First-principles data

| crystal | symmetry | system | theory | remark | surface energy [J/m²] |
|---|---|---|---|---|---|
| InRh₄Se₈ (001) surface | F4̄3m, no. 216 | 5.3 Å film | DFT (LDA) | doubtful: it includes the strain energy of another functional's geometry | 0.55 |
| Hf₆C₅O (010) surface | C2/m, no. 12 | 14.6 Å film | DFT-PBEsol | - | 4.38 |
| Cr₂LaP₂ (101) surface | I4/mmm, no. 139 | 7.1 Å film | DFT-PBEsol | - | 1.67 |
| VPd5Cu4 | P4/mmm | (110) surface, 8.5 Å film | hybrid DFT (HSE06) | doubtful: it includes the strain energy of another functional's geometry | 1.34 |